Crystal, Space group, Functional, Result
Ga2MgTi2, "P4/mbm, No. 127", r2SCAN, mean Mg Bader volume 6.5 Å³; mean Ti Bader volume 13.5 Å³; mean Ga Bader volume 25.3 Å³
FeGa(BO3)2, R-3, r²SCAN+U, distance between the nearest boron and oxygen atoms 1.38 Å; distance between the nearest gallium and oxygen atoms 1.99 Å; distance between the nearest iron and oxygen atoms 2.04 Å